Simulation summary

single Pb atom on freestanding 1T-HfSe2 monolayer with two Se vacancies at nearest sites on opposite faces by RPBE on r²SCAN+rVV10 geometries (remark: the same calculation in r2SCAN+rVV10 missed its lab check; the empty opening is metastable) => binding energy (at its deepest site, against the free atom, positive if bound) 2.21 eV, energy relative to an adatom on the pristine sheet (at its deepest site) -0.67 eV